DFT results

Crystal & System & Functional & Remark & Trace of the relaxation volume tensor for q = +2, EF at the VBM [Å^3] & Charge-state +2 relaxation volume, Fermi level pinned to the conduction band edge [Å^3] & dE_f/dε_∥ ((001) biaxial strain, tension positive, charge state +2, EF = E_VBM) [meV/%] & Strain sensitivity of the charged-state formation energy at the VBM, q = +2, uniaxial tensile stress along [100], signed per unit tensile strain [meV/%] \\
\hline
wurtzite AlN & germanium substituting for aluminum neighboring germanium substituting for aluminum, lowest formation energy configuration for each q & r2SCAN & the pair may not be bound; not checked against measurements & 2.2 & 15.6 & 179 & 64 \\